At the rev-vdW-DF2 level, C in place of one Rh atom 4.3 Å below the Rh(111) surface (C relaxes off the site) shows a height of the carbon atom over the uppermost atoms of the pristine surface of -5.36 Å, a displacement Δr of C from its nominal lattice site of 1.81 Å, a shortest C–Rh distance of 1.97 Å, a Bader charge on C of -0.44 e and a largest shift in a host atom's position of 0.09 Å.
According to r2SCAN, a free-standing 0.47 nm diameter [001] nanowire of RhSi [Pnma] (8 atoms per repeat, as Rh4Si4) (remark: this method missed its lab check on elements' work functions; partly reconstructed from the ideal cut; counted from a Fermi level inside its gap) has a work function of 4.26 eV.